crystal	space group	system	method	remark	result
amorphous SiO2 with 1.4 free OH per nm²	-	etch step (*O)3SiF + HF(g) → (*O)2SiF2 + *OH (HF breaking the Si-O back bond), at the Si that starts bonded to F at 1.58, O at 1.62, O at 1.64 and O at 1.66 Å, whose 1.66 Å bond breaks, 1.45 nm² cell	HSE06-D3(BJ)//r²SCAN+rVV10 with a CCSD(T) cluster correction	not checked against measurements; one patch of a glass that a learned potential made; one site of one small amorphous model; the surface is metastable, as it has a lower form	adsorption energy before reaction (negative if bound) -0.40 eV; reaction energy (from the separated reactants to the product) -1.87 eV
Ir(211) with adsorbed CHC(C)O	-	-	r²SCAN+rVV10//rev-vdW-DF2	the same calculation in rev-vdW-DF2 missed its lab check	formation energy (against CH4(g), H2O(g) and H2(g)) 3.38 eV
polar orthorhombic (Pca21) ZrO2 with Sr on 3.12% of the cation sites and compensating vacancies on 1.56% of the O sites	-	(111) film at +1% biaxial strain, one quasi-random Zr31SrO63 cell, single domain, axis 1 the long one and 3 along the polarization as counted from fluorite	DFT-r2SCAN	not checked against measurements	elastic constant C11 303 GPa; elastic constant C22 356 GPa; elastic constant C33 359 GPa; elastic constant C23 115 GPa; elastic constant C13 88 GPa; elastic constant C12 113 GPa
monoclinic HfO2	-	substitutional Al impurity at the Hf site (AlHf), charge 0, spin 1/2, about C1 symmetry, nucleus: O with 1 Al at 2.10 Å and 2 Hf at 2.29 Å, with the most spin	DD-PBE0 on HSE06 geometries	a lower, rearranged state exists	isotropic ¹⁷O hyperfine coupling a -47.6 MHz; axial ¹⁷O hyperfine coupling b (A∥ = a + 2b) -126 MHz; quadrupole coupling eQVzz/h of ¹⁷O -14.2 MHz; net spin on the atom (in its Voronoi cell) 0.862 electrons
bixbyite In2O3	Ia-3	substitutional Zn impurity at the In site (ZnIn), charge 0, spin 1/2, on the In site with 6 O at a mean 2.19 Å, about C2 symmetry, nucleus: In with 6 O at 2.12 to 2.24 Å, 2.24 Å from the atom with the most spin, mean of 2 alike	r²SCAN on HSE06 geometries	a lower, rearranged state exists	quadrupole coupling eQVzz/h of ¹¹⁵In 139 MHz; net spin on the atom (in its Voronoi cell) -0.003 electrons
α-Al2O3	R-3c	defect pair of a substitutional F impurity at the O site and an Al vacancy (FO–VAl), most stable configuration of each charge state	DD-r²SCAN	the supercell may bias an open shell's anisotropy; not checked against measurements	slope of the formation energy with tensile biaxial strain in the (001) plane (charge 0) -72 meV/%; slope of the formation energy with tensile strain under uniaxial stress along [100] (charge 0, minimum over orientations) -37 meV/%; slope of the formation energy with tensile strain under uniaxial stress along [100] (charge 0, maximum over orientations) -11 meV/%
amorphous InGaZnO4 of low density (5.24 g/cm³)	-	96 O atoms, defect-free, quenched sample 8	r²SCAN with semicore states	such values missed their lab check; a learned potential made the glass	mean size of the quadrupole coupling C_Q of ¹⁷O (over all) 4.10 MHz; mean size of the quadrupole coupling C_Q of ¹⁷O (over the 68 bonded to 3 metals) 4.86 MHz; mean size of the quadrupole coupling C_Q of ¹⁷O (over the 28 bonded to 4 metals) 2.25 MHz
monoclinic Ga2O3	-	O vacancy, threefold (two tetrahedral Ga neighbors) O site, neutral, 1e20 defects/cm³, 300 K, relaxation-time approximation	HSE06 (partly with r²SCAN force constants) + T-matrix and Boltzmann transport	the same calculation in r2SCAN missed its lab check; a lower structure may have been missed; this charge state may not be the stable one	phonon frequency (below which 50% of the heat is carried) 2.1 THz; phonon mean free path (below which 50% of the heat is carried) 75 nm
wurtzite GaN with Zr on 18.8% of the cation sites and compensating vacancies on 6.25% of the cation sites	-	stress-free, one quasi-random Ga36Zr9N48 cell	HSE06 on r²SCAN+rVV10 geometries	this method missed its lab check	computed band gap (counting any defect levels) 2.73 eV
N1 Ta2	P-31m	O at a vacancy trap on the Ta sublattice, O with 5 Ta and 2 N neighbors	DFT-r2SCAN	-	Bader charge of O -1.33 e; Bader volume of O 9.8 Å³
ion-pair production in the gas phase (e + InHFCl → InHCl⁺ + F⁻ + e)	-	-	ωB97M-V//ωB97X-D3(BJ)	not checked against measurements	thermochemical threshold energy at 0 K 8.82 eV
gas-phase dissociation ZnMe(OSiMe3)⁻ → ZnMe⁻ + OSiMe3	-	-	ωB97M-V//ωB97X-D3(BJ)	not checked against measurements; the ion is at best metastable	dissociation energy at 0 K 3.72 eV
bare C54-TiSi2(001)	-	tricarbonyl(trimethylenemethane)ruthenium adsorbed on a full inhibitor layer of 3-hexyne (bound by hexyne → C6H9* + H*; 2.6 per nm²), 1.57 nm² cell	r²SCAN+rVV10	the slab has a lower form	shortest distance from the molecule's C to an inhibitor's H 2.58 Å; height of the precursor's Ru above the undisturbed layer's top heavy atom 2.4 Å; net Bader charge of the adsorbed molecule -0.02 e
H-terminated Si(100)-(2×1), one H per dimer atom	-	etch step (*Si)2(*SiH)SiF + H2O(g) → (*Si)(*SiH)SiF(OH) + *SiH (H2O breaking the Si-Si back bond), 1.18 nm² supercell	ωB97M-V//r²SCAN+rVV10 with a CCSD(T) cluster correction	not checked against measurements	adsorption energy before reaction (negative if bound) -0.34 eV; reaction energy (from the separated reactants to the product) -0.38 eV
gas-phase ion-pair formation e⁻ + SiMe3(Me-amd) → SiMe2(Me-amd)⁺ + CH3⁻ + e⁻	-	Me-amd: N,N'-dimethylacetamidinato	B2GP-PLYP-D3(BJ)//ωB97X-D3(BJ)	not checked against measurements	thermochemical threshold energy at 0 K 7.53 eV
Co on Pd(111) in pseudomorphic registry	-	-	r²SCAN+rVV10	this method missed its lab check on wetting; the program warned about an electronic state; the slab's magnetism may be an artefact; the reference is hcp Co, though this method puts fcc lower	energy per atom to add monolayer 1 from the unstrained bulk metal (negative if it wets) 0.43 eV; energy per atom to add monolayer 2 from the unstrained bulk metal 0.06 eV; change in surface energy from the first monolayer, against the bulk metal 1.05 J/m²